Simulation summary

We ran PET-OMat-S (machine-learned potential) on the silver cadmium iodide Ag2CdI4 (I-42m, No. 121) (-1.2% (100) biaxial strain) and found that its energy relative to the unstrained cell is 0.529 meV/atom and its mean in-plane stress, positive in tension is -0.165 GPa.

We ran MACE-MPA-0 (machine-learned potential) on Mn2CoAl (P4mm) and found that its shear modulus (Hill average) is 91.67 GPa, its Young's modulus (Hill average) is 221.8 GPa, its elastic constant C11 is 203.0 GPa, its elastic constant C12 is 83.56 GPa, its elastic constant C13 is 97.51 GPa and its elastic constant C33 is 183.8 GPa.

When Heusler SnCo2Mn is calculated with r2SCAN+rVV10, the net magnetic moment is 1.30 μB per atom. In experiments on it, the saturation moment per atom is 1.27 μB.

We ran r2SCAN+D3(BJ)-ATM on SnCdMgSeS2 (Cm, No. 8) and found that its formation energy is -0.92 eV per atom.

We ran r2SCAN meta-GGA on In2AsSb (R3m, No. 160) and found that its volume is 31.8 Å³ per atom.

We ran r2SCAN+rVV10 on BaSr2NiO4 (C2/c) (at 5 GPa) and found that its largest spin moment on one atom is 1.362 μB.

We ran r2SCAN meta-GGA on L11-ordered CuAu and found that its density of states within about 0.2 eV of the Fermi level is 0.290 states/eV per atom, its mean Fermi velocity is 11.69 10⁵ m/s and its energy relative to the I41/amd structure is 62.27 meV/atom.

When Sc3ZnS (Pm-3m) is calculated with PET-OMAD-S (machine-learned potential), the formation energy is -0.73 eV per atom.